* hexagonal perovskite Ba3LaRu2O9 (10-10), terminated by a half-occupied layer of Ba2La2 over O: r2SCAN meta-GGA surface energy 1.13 J m⁻²
* hexagonal NbC (0001) (P6_3/mmc), terminated by a half-occupied layer of Nb over C, Nb, C, Nb and C: r2SCAN meta-GGA surface energy 3.37 J m⁻²; vs experiment: NbC (Fm-3m): mean surface energy 2.35 J/m²
* orthorhombic ZrGa2 (001) (Cmmm), terminated by a half-occupied layer of Ga over Zr2Ga: r2SCAN meta-GGA surface energy 1.80 J m⁻²
* L21 Ru2FeSn (110), terminated by Ru2FeSn over Ru2FeSn: r2SCAN meta-GGA surface energy 2.02 J m⁻²
* pseudowollastonite (CaSiO3) (C2/c), (112) surface, ending in O (out of SiO4) over Ca (out of CaSi), O, half a plane of Ca2Si2O4, O, O, Si (out of CaSi), CaO2, SiO3 (out of SiO4) and Ca2SiO2: r2SCAN meta-GGA surface energy 0.86 J m⁻²
* trigonal FePtSbO6 (0001) (P-31c), terminated by a half-occupied layer of Fe over 3 O: r2SCAN+U surface energy 0.84 J m⁻²
* umangite (Cu3Se2), (100) surface, terminated by a half-occupied layer of Cu over Cu and Se: r2SCAN meta-GGA surface energy 0.53 J m⁻²
* orthorhombic Sc5SeS4 (001) (Immm), terminated by a half-occupied layer of ScSe over S: r2SCAN meta-GGA surface energy 0.77 J m⁻²
* monoclinic Tm2OS2 (001) (P2_1/c), terminated by S over S and O: r2SCAN meta-GGA surface energy 0.92 J m⁻²
* tetragonal Ba4Ti3O10 (100) (I4/mmm), terminated by Ba4Ti3O10 over Ba4Ti3O10: r2SCAN meta-GGA surface energy 1.08 J m⁻²
* Nb2RhAl3 (P63/mmc), (10-11) surface, ending in half a plane of Rh over 2 Al: r2SCAN meta-GGA surface energy 2.38 J m⁻²
* tetragonal Ag2CuVTe4 (100) (P-42m), terminated by a half-occupied layer of Ag over 2 Te: r2SCAN+rVV10 surface energy 0.43 J m⁻²
* orthorhombic RbCuUS3 (010) (Cmcm), terminated by Rb over 2 S: r2SCAN meta-GGA surface energy 0.42 J m⁻²
* hexagonal Ba3N (10-10) (P6_3/mcm), terminated by Ba over BaN: r2SCAN+rVV10 surface energy 0.27 J m⁻²
* D022 VAl3 (112), terminated by VAl3 over VAl3: r2SCAN meta-GGA surface energy 1.71 J m⁻²
* tetragonal Th2Ge (101) (I4/mcm), terminated by Th over Ge: r2SCAN meta-GGA surface energy 1.36 J m⁻²